First-principles data

Task: estimate the DFT-PBEsol result for Pca2₁ Hf0.5Zr0.5O2 ((011) film at -3% biaxial strain, one quasi-random Hf16Zr16O64 cell, uniform polarization reversal with oxygen crossing the cation planes, through Pbcm) (remark: not checked against measurements).
Answer: half the switched polarization along c 65.2 μC/cm²

Task: estimate the r2SCAN with half a core hole result for the mean spectrum of 8 random O atoms in indium zinc oxide (amorphous, 1 In per 3 Zn) (defect-free, quenched sample 7, 1 eV broadening, energy scale calibrated to ZnO's measured peak) (remark: such values missed their lab check; a learned potential made the glass).
Answer: oxygen K-edge XAS onset (0.25 Mb cross-section threshold) 531.56 eV, centre of gravity of the oxygen K-edge X-ray absorption spectrum over 528–548 eV 538.67 eV and position of the only O K-edge absorption peak 536.9 eV

Task: estimate the hybrid DFT (HSE06) result for a substitutional Fe impurity at the Zr site (Fe(Zr)) in monoclinic ZrO2 (net spin 6 μB at charge +2 and 5 μB at charge +1) (remark: such energies were too low in their lab check).
Answer: vertical emission energy for radiative capture of an electron by the defect in charge state +2 3.68 eV

Q: What does transition-state theory with Eckart tunneling on PBE0-D3(BJ)//ωB97X-D3(BJ) give for the vapor-phase conversion of MoH(O)2I and SiH4 into MoH2(O)2 and SiH3I by exchange of ligands (remark: not checked against measurements)?
A: The log10 k_HPL at 100 °C (k in cm³/molecule/s) is -23.4, the log10 k_HPL at 200 °C (k in cm³/molecule/s) is -21.3, the log10 k_HPL at 300 °C (k in cm³/molecule/s) is -19.8 and the log10 k_HPL at 400 °C (k in cm³/molecule/s) is -18.8.